[r²SCAN] δ-Pd2Al3, substitutional In on the Pd site, sublattice concentration 1/18: unit cell dimension a = 4.248 Å, c lattice constant = 5.169 Å, mean dopant–neighbour distance over the 11 closest atoms = 2.824 Å, ΔV_atom/V_atom = 1.601 %
[r²SCAN] IrRh6Co7 in P3m1: unit cell dimension a = 2.637 Å, c lattice constant = 29.22 Å